## cubic Sr2GdUO6 in Fm-3m
r2SCAN+U results
net magnetic moment μ: 0.8 μ_B/atom

## tetragonal CaY2Pd3 in P4/mmm
DFT (r2SCAN) results
bare conduction-electron plasma energy Ep: 5.59 eV
ħω of the lowest plasmon: 10.08 eV
−ε1/ε2 at 633 nm: 0.97
solar absorptance αs (opaque): 37 %
T_lum (film thickness 10 nm): 49 %
width of the photon-energy range with hyperbolic dispersion: 0.00 eV

## rhombohedral ScTiN2 in R-3m
DFT (r2SCAN) results
remark: metallic, and in good metals electrons carry most of the heat
electronic thermal conductivity LσT at 300 K (Wiedemann–Franz): 48 W m-1 K-1
K/G: 1.32
speed of sound (longitudinal): 10.2 km/s
transverse acoustic velocity: 6.29 km/s
average sound velocity: 6.94 km/s
Debye temperature: 950 K
κL,min: 2.7 W m-1 K-1

## hexagonal Mg3Ag in P63/mmc
DFT (r2SCAN) results
formation energy from the elements: -0.1 eV/atom

## NiRuSi in Pnma, 99Ru Mössbauer spectrum
DFT (r2SCAN) results
Ru IS vs. Ru metal: -0.51 mm/s
nuclear quadrupole coupling constant of ruthenium: 0.28 mm/s
Vzz at the Ru nucleus: 3.65 ×10²¹ V/m²
Ru quadrupolar asymmetry parameter ηQ: 0.73

## Sc2HfIr in Cmcm
DFT (r2SCAN) results
400–700 nm absorption cross section per volume of a sphere in water in the small-particle limit: 18 μm²/μm³
700–1350 nm absorption cross section per volume of a sphere in water in the small-particle limit: 5.3 μm²/μm³

## monoclinic MgZn11Ga in C2/m
DFT (r2SCAN) results
bare conduction-electron plasma energy Ep: 6.64 eV
lowest bare plasma energy over all polarisations: 6.21 eV
ħω of the lowest plasmon: 12.23 eV
−ε1/ε2 at 633 nm: 1.2
solar absorptance αs (opaque): 17 %
T_lum (film thickness 10 nm): 10 %

## monoclinic Na2In2GeSe6 in Cc
r2SCAN+rVV10 results
C44: 7.4 GPa
C55: 13.0 GPa
C66: 13.0 GPa
C15: -1.7 GPa
C25: -0.9 GPa
C35: -2.5 GPa